DFT results

Compound; Symmetry; Case; Theory; Remark; Result
In3Pd2; P-3m1; lead atom occupying an indium lattice site (PbIn) (6-fold site), 3.7% Pb doping; r²SCAN; -; density of states within about 0.4 eV of the Fermi energy 0.267 states/eV per atom
AlB2-type VB2; P6/mmm; tungsten atom occupying a vanadium lattice site (W(V)), sublattice concentration 1/8; PET-OMAD-S (machine-learned potential); -; ΔE_sub 1.90 eV
GaNi5As; P4/mmm; silicon atom occupying an arsenic lattice site (SiAs), sublattice concentration 1/4; r²SCAN; -; ΔE_sub -0.29 eV
Al2AuZr; -; (001) film, thickness: approx. 13 Å, indexing: ordered cell, substitution: In for outermost Al; HSE; -; work function Φ 4.09 eV
Ti3Ta2NbRu6; P4mm; Zr substituting for Ta (site 2 of 2), 1 in 4; TM; -; density of states within about 0.4 eV of the Fermi energy 0.938 states/eV per atom
AlTaTi (10-10); P63/mmc; 7.9 Å slab; SCAN+rVV10; -; work function Φ 4.01 eV
InAl5As6; C2; neutral In vacancy, 48-atom cell; GGA-PBEsol; doubtful: the moment doesn't fit the electron count, so bands are partly filled on this k-mesh; "net spin magnetic moment per cell 0.568 μ_B; largest single-site spin moment (m_max) 0.095 μ_B"
CuCo2Sc4 (10-11); R-3m; 11.2 Å slab; SG4; doubtful: it includes the strain energy of another functional's geometry; surface energy σ 1.73 J/m²
Ga2AgSc2 (010); C2/m; 6.3 Å slab; HSE; -; calculated bandgap energy 0.00 eV
ZnRuLaSr2BaO8; Amm2; -; HSE; doubtful: the cell and its end members may not have kept one structure; energy of mixing ΔE_mix (reference states: Sr3LaRuZnO8 and Ba3LaRuZnO8, both in space group Amm2) 3.568 meV atom⁻¹
Sn3ZrS8; Cm; -; r²SCAN+D3(BJ); -; energy of mixing ΔE_mix (reference states: SnS2 and ZrS2, both in space group P63mc) 33.32 meV atom⁻¹
Pt3TeS2Se3; Cm; sheet, 1-layer; r²SCAN+D3(BJ); doubtful; electron affinity χ 4.19 eV
Ag3SiTe4; Pmn21; -; GGA-PBEsol; -; bulk modulus K 50 GPa
fluorite-type CoSi2; -; -; HSE; -; density of states within about 0.4 eV of the Fermi energy 0.261 states/eV per atom
HfY2P3; I4/mmm; neutral hafnium on the yttrium site (HfY), 30-atom cell, chemical potentials of the pure elements; MS-PBEl; doubtful: it includes the strain energy of another functional's geometry; defect formation energy 1.02 eV
ordered ScTe0.5Se0.5; P-6m2; -; rev-vdW-DF2; -; "density of states within about 0.2 eV of the Fermi energy 0.735 states/eV per atom; Fermi-surface average of vF 2.796 10⁵ m/s"
Cu4Ag (001); C2/m; 8.2 Å slab; r²SCAN+D3(BJ)-ATM; doubtful; density of states within about 0.2 eV of the Fermi energy 0.346 states/eV per atom
In2STe2 (100); Imm2; 6.5 Å slab; EV93; -; IP 5.36 eV
AuFeLa3 (010); C2/m; 5.7 Å slab; HSE; -; "density of states within about 0.2 eV of the Fermi energy 0.647 states/eV per atom; spin polarization ratio near the Fermi energy -3.60 %; largest single-site spin moment (m_max) 1.665 μ_B"
MoMg3N3; Cmcm; -; PET-OMAD-S (machine-learned potential); -; atomic volume 11.9 Å^3/atom
FrCrSe2; R-3m; (11-20) surface, 7.7 Å film; r²SCAN; -; "avg. NN distance rNN 2.764 Å; slab thickness between the outermost nuclei 7.360 Å; shortest interatomic distance 2.413 Å"
Ni6PdPt2 (100); P42/mnm; 11.5 Å slab; optPBE-vdW; -; "density of states within about 0.2 eV of the Fermi energy 1.611 states/eV per atom; spin polarization ratio near the Fermi energy -68.32 %; largest single-site spin moment (m_max) 0.805 μ_B"
AuCu2; P63/mmc; Ag substituting for Au, 25% Ag; LDA; -; density of states within about 0.4 eV of the Fermi energy 0.295 states/eV per atom
Sn2La5O12; C2/m; arsenic atom occupying a tin lattice site (AsSn), sublattice concentration 1/4; r²SCAN; -; density of states within about 0.4 eV of the Fermi energy 0.732 states/eV per atom
W2YbLiO8; P2/c; neutral tungsten-site vacancy (VW), 48-site supercell; r²SCAN; -; density of states within about 0.4 eV of the Fermi energy 0.105 states/eV per atom
Sc2SiTe (10-10); R-3m; 4.5 Å slab; PET-MAD-S 1.6 (machine-learned potential); -; surface energy σ 0.98 J/m²
Al6AgNiPt2 (11-20); P3m1; 4.2 Å slab; GGA-PBEsol; -; work function Φ 4.66 eV
Zn5MgS5Te; P3m1; neutral zinc on the magnesium site (ZnMg), 48-atom cell, chemical potentials of the pure elements; GGA-PBEsol; -; defect formation energy 1.12 eV
Ti2CO (110); I41/amd; 6.0 Å slab; HSE; -; calculated bandgap energy 0.00 eV
PdCoRh2Sc4; R-3m; -; r²SCAN; -; "unit-cell edge length a 4.537 Å; lattice parameter c 22.19 Å"
α-UO3; P-3m1; neutral uranium-site vacancy (VU), O-rich limit, 36-atom supercell; SevenNet-0 (machine-learned potential); -; defect formation energy 6.67 eV
Zn6S5Te; C2; -; HSE; -; atomic volume 21.3 Å^3/atom